Computed values

With HSE06, we obtain for the (Nb_W + N_S) complex in 2H-WS₂ (2H polytype, at the measured lattice, charge 0, Cs symmetry) a ⟨d(N–W)⟩ over 2 W neighbors of the defect N of 1.979 Å.